Calculated properties

transition-state theory on rev-vdW-DF2//r²SCAN+rVV10 predicts that the etch step (*Si)2GeF2 → the surface without it + GeF2(g) (GeF2 leaving; once the site has reacted with 1 F2) on Si0.5Ge0.5(100)-(2×1), with one F on each dimer atom (at a site where one Ge atom starts bonded to F at 1.72, F at 1.77, Si at 2.39, Si at 2.40 Å, 1.22 nm² cell) (remark: r2SCAN+rVV10 missed its lab check on barriers; one random arrangement of the alloy; the products lie above the transition state) has a log10 of the barrier-crossing rate constant in s⁻¹ at 25 °C of -15.4, a log10 of the barrier-crossing rate constant in s⁻¹ at 250 °C of -2.9 and a log10 of the barrier-crossing rate constant in s⁻¹ at 600 °C of 3.8.

transition-state theory on HSE06-D3(BJ)//r²SCAN+rVV10 with a CCSD(T) cluster correction gives the reaction GeCl4(g) → GeCl3* + Cl* (dissociative adsorption) at two bonded surface atoms (bare Si and bare Si) on Si(110) with H termination away from the reaction site (1.25 nm² surface cell) (remark: r2SCAN+rVV10 missed its lab check on barriers) a base-10 logarithm of the rate constant (s⁻¹) at 800 °C, with the adsorbed state as the initial state of 11.2 and a base-10 logarithm of the rate constant (s⁻¹) at 1000 °C, with the adsorbed state as the initial state of 11.3.

transition-state theory on rev-vdW-DF2//r²SCAN+rVV10 predicts that the reaction O-Hf(MeCp)2(OMe)* + H2O + H2O → O-Hf(MeCp)2(OH)* + MeOH + H2O (co-reactant's ligand exchange; following O-H* + Hf(MeCp)2Me(OMe) → O-Hf(MeCp)2(OMe)* + CH4; the grafted Hf is bonded to one O of the surface) on α-cristobalite SiO₂(101) surface with a single-silanol density of 4.9 nm⁻² (1.63 nm² surface cell) (remark: r2SCAN+rVV10 missed its lab check on barriers; a higher saddle may lie on the way; the products lie above the transition state) has a base-10 logarithm of the rate constant (s⁻¹) at 100 °C, with the adsorbed state as the initial state of 1.1, a base-10 logarithm of the rate constant (s⁻¹) at 200 °C, with the adsorbed state as the initial state of 3.2, a base-10 logarithm of the rate constant (s⁻¹) at 300 °C, with the adsorbed state as the initial state of 4.6 and a base-10 logarithm of the rate constant (s⁻¹) at 400 °C, with the adsorbed state as the initial state of 5.6.

transition-state theory on rev-vdW-DF2//r²SCAN+rVV10 gives the reaction NH2* → NH* + H* (decomposition of an adsorbed fragment; the group's H moves to a surface C atom that is two bonds from its site) at two neighbouring atoms of a step's edge (C-NH2 and bare C) on H-precovered 4H-SiC(0001) surface with bilayer steps, bare only where the reaction needs open sites (2.62 nm² surface cell) (remark: r2SCAN+rVV10 missed its lab check on barriers; the reference surface relaxed to a lower form) a log₁₀ of the first-order rate constant for barrier crossing at 1100 °C, in s⁻¹ of 9.6, a log₁₀ of the first-order rate constant for barrier crossing at 1350 °C, in s⁻¹ of 10.2 and a log₁₀ of the first-order rate constant for barrier crossing at 1600 °C, in s⁻¹ of 10.5.